Calculated properties

Task: estimate the SevenNet-0 (machine-learned potential) result for hexagonal Zr3TiSb2As2 in P-6m2, #187.
Answer: formation energy -0.9 eV/atom

Q: What does GGA-PBEsol give for monoclinic MnFeSi in Cm, #8?
A: The formation energy is -0.5 eV/atom.

Task: estimate the r2SCAN+rVV10 result for triclinic C14H14PtO16 in P-1, #2.
Answer: formation energy -0.7 eV/atom

Q: What does GGA-PBEsol give for CaTi2In4 in I4/mmm?
A: The formation energy is -0.3 eV/atom.

Q: What does PET-OMat-S (machine-learned potential) give for tetragonal CdLa5S8 in I-4, #82?
A: The formation energy is -1.9 eV/atom.

Task: estimate the MACE-MPA-0 (machine-learned potential) result for Ta3W3Mo2 in Immm.
Answer: formation energy -0.1 eV/atom

Q: What does GGA-PBEsol give for trigonal SnCdZn2O4 in P3m1, #156?
A: The formation energy is -1.2 eV/atom.

Q: What does GGA-PBEsol give for monoclinic SrCaPtCuAl4 in C2, #5 (C2 configuration)?
A: The formation energy is -0.6 eV/atom.